Computed values

Compound; Space group; Case; Method; Remark; E_f [eV]
Ti5Mo3N4; Pmm2; neutral Ti interstitial, 24-atom cell, from the pure elements; hybrid DFT (HSE06); doubtful: it includes the strain energy of another functional's geometry; 4.49